Formula	Symmetry	Case	Method	Remark	Result
monoclinic ordered CuAlS₁.₅Te₀.₅	No. 5	(100)-plane biaxial strain: +2.25%	PET-MAD-S 1.6 (machine-learned potential)	-	cell volume per atom 20.7 Å3/atom
trigonal Zn₂Co₂Ge	No. 164	-0.8% uniaxial strain parallel to [112̄0]	HSE06	-	cell volume per atom 13.3 Å3/atom
TiTa2W3	P4/mmm	-	HSE06	-	lowest Γ-point phonon frequency excluding acoustic modes (imaginary reported as negative) 59.47 1/cm
HfSn2S4Se2	P-3m1	-	r2SCAN	-	conduction-band effective mass 0.45 m_0
orthorhombic ordered Zn₀.₅Hg₀.₅S	No. 31	(001)-plane biaxial strain: -1.5%	PBEsol	-	cell volume per atom 23.1 Å3/atom
tetragonal Cd₂ZnLa₃	No. 123	-	PET-MAD-S 1.6 (machine-learned potential)	-	lowest Γ-point phonon frequency excluding acoustic modes (imaginary reported as negative) 46.86 1/cm
monoclinic Na₄H₂O₂BrCl	No. 6	-2% uniaxial strain parallel to [010]	CAM-B3LYP	-	lowest Γ-point phonon frequency excluding acoustic modes (imaginary reported as negative) 68.63 1/cm
CNH6F	R3m	-	HSE06+D3	without LO-TO splitting	highest Γ-point phonon frequency 3158 1/cm
rhombohedral BiAl₂NaO₆	No. 146	-	r2SCAN+D3(BJ)-ATM	-	conduction-band effective mass 0.40 m_0
orthorhombic CoNi₂Ru₂	No. 71	-	PET-OMat-S (machine-learned potential)	without LO-TO splitting	highest Γ-point phonon frequency 245 1/cm
tetragonal W₂TaN₃	No. 123	-	r2SCAN	-	ΔE_f -0.64 eV atom⁻¹
Ti2WAl	P4/mmm	-	HSE06	without LO-TO splitting	highest Γ-point phonon frequency 318 1/cm